DFT results

Crystal & Theory & Distance to the nearest Pt atom at the step's foot [Å] & net Bader charge at the bottom of the step [e] & Magnitude of the Hirshfeld spin moment at the step's foot [Bohr magnetons] \\
\hline
a single Cu adatom at an A step (with a square microfacet) of Pt(111) & DFT (PBEsol) & 2.49 & 0.35 & 0.00 \\